DFT results

| Compound | Space group | System | Theory | Remark | Result |
|---|---|---|---|---|---|
| VSi2 (vanadium disilicide) | P6222 | C at a vacancy trap on the V sublattice, C coordinated by 4 Si and 1 V, vacancy formation energy included, C from CH4 releasing H2, removed V referenced to elemental V | r2SCAN | not checked against measurements | solution energy without ZPE correction 6.47 eV; heat of solution with zero-point correction 5.91 eV |
| Ru2Al3 | I4/mmm | Zn-for-Al substitution, most stable of the symmetry-inequivalent sites, chemical-potential limits from the pure elements or the onset of spontaneous vacancies, other compounds neglected | PBEsol on r2SCAN geometries | not checked against measurements | defect formation energy of dissolved Zn, Ru-rich chemical potentials, bulk Zn reference 0.04 eV; defect formation energy of dissolved Zn, Al-rich chemical potentials, bulk Zn reference 1.16 eV |